Computed values

Zr₈CO₃ [C2/m, No. 12] was studied in r²SCAN, where its calculated density equals 6.67 g/cc, its energy above the convex hull of competing phases equals 68 meV per atom, its energy of cohesion equals 6.76 eV atom⁻¹ and its Fermi-level density of states equals 0.59 per eV per atom. ScCuGe [P-62m] was studied in r²SCAN, where its calculated density equals 6.23 g/cc, its energy above the convex hull of competing phases equals -62 meV per atom, its energy of cohesion equals 4.64 eV atom⁻¹ and its Fermi-level density of states equals 0.15 per eV per atom. Within r²SCAN, Mg₁₆Cr₇AsN₂₄ [Pm, No. 6] is found to have a calculated density of 3.42 g/cc, an energy above the convex hull of competing phases of 23 meV per atom and an energy of cohesion of 4.36 eV atom⁻¹. Th₃Sn [Pm3̄m, No. 221] was studied in r²SCAN, where its calculated density equals 11.22 g/cc, its energy above the convex hull of competing phases equals 40 meV per atom, its energy of cohesion equals 5.61 eV atom⁻¹ and its Fermi-level density of states equals 1.19 per eV per atom. InPS4 [I-4] was studied in r²SCAN, where its calculated density equals 3.04 g/cc, its energy above the convex hull of competing phases equals -7 meV per atom and its energy of cohesion equals 3.41 eV atom⁻¹. Experiment gives InPS4 (I-4) a density of 3.177 g/cm³ (tetragonal, calculated from X-ray cell). Within r²SCAN, Rh3Ge [I4/mcm] is found to have a calculated density of 11.39 g/cc, an energy above the convex hull of competing phases of 41 meV per atom, an energy of cohesion of 5.36 eV atom⁻¹ and a Fermi-level density of states of 0.82 per eV per atom. Within r²SCAN, Sc₅Si₆ [Cmcm, No. 63] is found to have a calculated density of 3.36 g/cc, an energy above the convex hull of competing phases of 32 meV per atom, an energy of cohesion of 5.14 eV atom⁻¹ and a Fermi-level density of states of 0.48 per eV per atom. PrIrAl₆ [P4/mmm, No. 123] was studied in r²SCAN, where its calculated density equals 5.37 g/cc, its energy above the convex hull of competing phases equals 37 meV per atom and its Fermi-level density of states equals 0.30 per eV per atom. Sc₅Si₃ [P6₃/mcm, No. 193] (spin-paired calculation) was studied in r²SCAN, where its calculated density equals 3.27 g/cc, its energy of cohesion equals 5.08 eV atom⁻¹ and its Fermi-level density of states equals 0.603 per eV per atom. Experiment gives Sc5Si3 (Mn5Si3 type, P63/mcm) a density of 3.3 g/cm³. Within r2SCAN+rVV10, L12 PdCu₃ is found to have a calculated density of 10.09 g/cc, an energy above the convex hull of competing phases of -10 meV per atom, an energy of cohesion of 4.31 eV atom⁻¹ and a Fermi-level density of states of 0.37 per eV per atom. Within r²SCAN, Ca2Mn3O8 [C2/m] is found to have a calculated density of 4.16 g/cc, an energy above the convex hull of competing phases of -43 meV per atom and an energy of cohesion of 5.34 eV atom⁻¹. Within r2SCAN+U, CaMg₂₄Zn₃Ni₄O₃₂ [I4/mmm, No. 139] is found to have a calculated density of 4.29 g/cc and an energy above the convex hull of competing phases of 25 meV per atom.